First-principles data

Cu3NiTe4 [P-43m] | SG4 | density of electronic states g(E) within roughly 0.4 eV on either side of the Fermi level: 0.677 states/eV per atom
Ni2Sn3 [R-3c] | r²SCAN | density of electronic states g(E) within roughly 0.2 eV on either side of the Fermi level: 0.450 states/eV per atom
GeCu2O4 [C2/c], substitutional lead impurity at the germanium site, 1 in every 4 substituted | PBEsol+DMFT | largest long-lived d-shell local moment in the paramagnetic state: 0.877 Bohr magnetons | largest instantaneous d-shell magnetic moment: 0.951 Bohr magnetons
SmCo2Ge2 [I4/mmm] | PBEsol+DMFT | largest long-lived d-shell local moment in the paramagnetic state: 0.200 Bohr magnetons | largest instantaneous d-shell magnetic moment: 1.418 Bohr magnetons | quasiparticle mass enhancement 1/Z: 1.324
MgGa2GeO6 [C2/c] | r2SCAN+D3(BJ) | formation energy per atom: -2.13 eV per atom
La5Ga2 [Ibam] | HSE03 | density of electronic states g(E) within roughly 0.4 eV on either side of the Fermi level: 0.914 states/eV per atom
SnPb3 [I-42d] | r²SCAN | density of electronic states g(E) within roughly 0.4 eV on either side of the Fermi level: 0.520 states/eV per atom
(110) Ni2AuCu surface [P4mm], thickness t = 5.7 Å | HSEsol | calculated bandgap: 0.00 eV
Ti8C3P2N3 [P-3m1], substitutional arsenic impurity at the phosphorus site, 12.5% As-doped | HSE06 | density of electronic states g(E) within roughly 0.4 eV on either side of the Fermi level: 0.243 states/eV per atom
(100) Hf3Si surface [I4/mmm], thickness t = 6.2 Å | r²SCAN | electron work function: 4.00 eV
TaVMo2S6Se2 [Pm] | r2SCAN+D3(BJ) | density of electronic states g(E) within roughly 0.4 eV on either side of the Fermi level: 0.184 states/eV per atom | near-EF spin polarization: -47.09 % | maximum local spin moment: 1.313 Bohr magnetons | formation energy referenced to the R3m phases of TaMoS3Se and VMoS3Se: -7.168 meV/atom
Hf5Pd [P2/m] | PBEsol+DMFT | largest long-lived d-shell local moment in the paramagnetic state: 0.027 Bohr magnetons | largest instantaneous d-shell magnetic moment: 0.830 Bohr magnetons | quasiparticle mass enhancement 1/Z: 1.004